Within LAK with a full core hole on r²SCAN geometries, an O atom (neighbours Ga at 1.83 Å (which has 4 O), Ga at 1.85 Å (4 O), Ga at 1.86 Å (5 O); 2.79 Å from the defect) at an O vacancy (charge +2; the missing O was bonded to 2 Ga; nearest metals Ga at 2.5 Å, Ga at 2.9 Å, Ga at 3.2 Å, Ga at 3.4 Å and Ga at 3.6 Å) in a-Ga2O3 (broadening width 1 eV, energies corrected to reproduce the experimental peak in ZnO) (remark: such values missed their lab check; a learned potential made the glass; includes a lasting rearrangement of the glass) is found to have an onset of the O K-edge absorption (where the cross-section reaches 0.25 Mb) of 533.39 eV, a centroid of the O K-edge absorption (over 528 to 548 eV) of 538.93 eV, a peak energy of the O K-edge absorption (1st of 3 peaks) of 534.9 eV, a peak energy of the O K-edge absorption (2nd of 3 peaks) of 537.3 eV and a peak energy of the O K-edge absorption (3rd of 3 peaks) of 541.3 eV.

An Os-for-Ga substitution in wurtzite gallium nitride (charge 0, spin 1/2, about Cs symmetry, nucleus: Os with 4 N at 1.98 to 2.07 Å, part of the defect and with the most spin) was studied in HSE, where its net spin on the atom (in its Voronoi cell) equals 0.635 electrons, its net s spin on the atom (in its PAW sphere) equals 0.057 electrons, its net p spin on the atom (in its PAW sphere) equals 0.017 electrons, its net d spin on the atom (in its PAW sphere) equals 0.515 electrons and its net f spin on the atom (in its PAW sphere) equals 0.001 electrons.

Within PBEsol on r²SCAN geometries, Na on Pt's site in PtAl2 (Fm-3m) (remark: not checked against measurements) is found to have a solution energy (against bulk Na and bulk Pt) of 4.41 eV.

Within a mean-field microkinetic model on rev-vdW-DF2 (worse than guessing on published processes), thermal ALD of Ti5Si3 on Si/Ti-terminated Ti5Si3(0001) from TiCpCl3, then SiHCl3, then H2 (doses: 10 Pa for 2 s then 100 Pa for 10 s then 100 Pa for 10 s, with 5 s purges) (remark: this model missed its lab check; the model has no sink for the precursor's carbon, so any that stays limits growth; some by-products' volatility is assumed; etching, with solid C favoured; that may be false, as this functional puts deposition too far uphill; the amount may depend on the film's assumed reach) is found to have a net Si growth per cycle (400 °C) of -5.6 atoms/nm² and a net Ti growth per cycle (400 °C) of -9.4 atoms/nm².

Within r²SCAN+rVV10, a surface Ta atom (bonded to 5 N, and to O of the adsorbate; 0.4 Å below the adsorbate-free surface's top heavy atom) beside intact adsorbed OH on clean c-TaN(100) with a distorted structure (adsorbed at an areal density of 0.65/nm²) (remark: the thin slab distorts; the surface is metastable, as it has a lower form) is found to have a shortest bond length Ta-N of 2.19 Å, a longest bond length Ta-N of 2.36 Å and a bond length Ta-O (to the adsorbate) of 1.94 Å.

Within DD-PBE0 on HSE06 geometries, N on O's site next to N on O's site in monoclinic ZrO2 (P21/c) (charge +2, spin 1, on the O site with 3 Zr at a mean 2.09 Å and the O site with 3 Zr at a mean 2.09 Å, about C1 symmetry, nucleus: N with 1 N at 1.26 Å and 2 Zr at 2.23 to 2.28 Å, part of the defect and with the most spin) (remark: the ground state is unsure; the sign means little, as η is near 1) is found to have a quadrupole coupling eQVzz/h of ¹⁴N of 0.59 MHz.

Within r²SCAN+rVV10, the etch step (*NH)(*O)SiF2 + HF(g) + H2O(g) → (*NH)SiF3 + *OH + H2O(g) (HF breaking the Si-O back bond, with H2O as the proton's relay; once the site has reacted with 1 HF) on amorphous Si2N2O with 1.7 NH2, 3.4 OH and 3.4 NH per nm² (at the Si that starts bonded to F at 1.58, F at 1.60, O at 1.62 and N at 1.68 Å, whose 1.62 Å bond breaks, 1.18 nm² cell) (remark: one patch of a glass that a learned potential made; one site of one small amorphous model; the saddle covers only a later part of the step; the surface is metastable, as it has a lower form) is found to have a zero-point correction to the activation barrier (from the adsorbed state) of 0.08 eV and a zero-point correction to the transition-state energy (relative to the separated reactants) of 0.21 eV.

Within rev-vdW-DF2, Ru(CH3C(O)CHC(CH2)O)(acac)(CO)2 adsorbed on Al/Ru-terminated RuAl(110) (acac: acetylacetonate) (remark: this method missed its lab check) is found to have a formation energy (against Ru(s), CH4(g), H2O(g) and H2(g)) of 10.76 eV.

A S-for-O substitution neighboring a C-for-O substitution in alpha-quartz silica (#154) (lowest formation energy configuration for each q) was studied in HSE (remark: the supercell may bias an open shell's anisotropy; not checked against measurements), where its transition level above the valence band top at a hydrostatic volume change of -1.5% (+1/0) equals 3.552 eV, its transition level above the valence band top at a hydrostatic volume change of +1.5% (+1/0) equals 3.497 eV, its transition level above the valence band top at -2% biaxial strain in the (001) plane (+1/0) equals 3.613 eV, its transition level above the valence band top at +2% biaxial strain in the (001) plane (+1/0) equals 3.426 eV, its transition level above the valence band top at -1% strain under uniaxial stress along [100] in the most favourable orientation (+1/0) equals 3.546 eV and its transition level above the valence band top at +1% strain under uniaxial stress along [100] in the most favourable orientation (+1/0) equals 3.486 eV.

Within r²SCAN+rVV10, an F atom (bonded to 2 Hf of the surface) of reacted SiF4 (split into F3Si (on Hf and O) and F (on Hf)) on clean m-HfO2(001) (adsorbed at an areal density of 0.95/nm²) (remark: the surface is metastable, as it has a lower form; other products may be lower) is found to have a shortest bond length F-Hf (to the surface) of 2.05 Å, a longest bond length F-Hf (to the surface) of 2.23 Å and a height above the adsorbate-free surface's top heavy atom of 0.3 Å.

Within PBEsol on rescaled RPBE geometries, S trapped at a vacancy in Co (P63/mmc) (ferromagnetic, S next to 12 Co) (remark: not checked against measurements) is found to have a binding energy of interstitial S to the vacancy (positive if they attract, without zero-point energy) of 4.22 eV and a binding energy of interstitial S to the vacancy (positive if they attract, with zero-point energy from RPBE) of 4.28 eV.

the aqueous conversion of [Ba(C3H2O4)(OH)(H2O)5]⁻ (distorted capped trigonal prismatic, singlet, ligand bound by 1 carboxyl O) to [Ba(C3H2O4)(OH)(H2O)3]⁻ (pentagonal bipyramidal, singlet, ligand bound by 3 carboxyl O) (balanced by liquid water; ligand, in any protonation state: malonate) was studied in ωB97M-V/SMD//B3LYP-D4 with no outer waters (remark: not checked against measurements), where its standard Gibbs energy change at 25 °C equals -2.9 kJ/mol.